Formula  Space group  System  Functional  Remark  Result
monoclinic HfO2  No. 14  molybdenum incorporated on the hafnium sublattice (Mo_Hf), charge -2, spin 1, about C1 symmetry, nucleus: Hf with 7 O at 2.03 to 2.25 Å, 3.16 Å from the atom with the most spin  PBEsol on HSE06 geometries  hardly checked against measurements for such a metal; this charge is never the stable one; the isotropic part lacks core polarization  isotropic component of the ¹⁷⁷Hf hyperfine tensor 15.3 MHz; dipolar ¹⁷⁷Hf hyperfine coupling constant T (A∥ = a_iso + 2T) 0.33 MHz
gas-phase dissociation HfCl(OEt) → Hf(OEt) + Cl  -  -  r2SCAN-D4//ωB97X-D3(BJ)  not checked against measurements; the spin-orbit correction may lower a closed shell slightly too much  bond strength (BDE, 0 K) 5.28 eV